At the r²SCAN with semicore states level, a Zn atom (bonded to 4 O at 1.90 to 2.11 Å) in amorphous phase of In-Ga-Zn-O with 2:1:3 cation stoichiometry (defect-free, quenched sample 1) (remark: such values missed their lab check; a learned potential made the glass) shows a quadrupole coupling C_Q of ⁶⁷Zn of 25.4 MHz.
At the B2GP-PLYP-D3(BJ)//ωB97X-D3(BJ) level, dissociative electron capture by gaseous BH₂(SiH₃) to give BH(SiH₃) + H⁻ (remark: not checked against measurements) shows a thermochemical threshold energy at 0 K of 3.73 eV.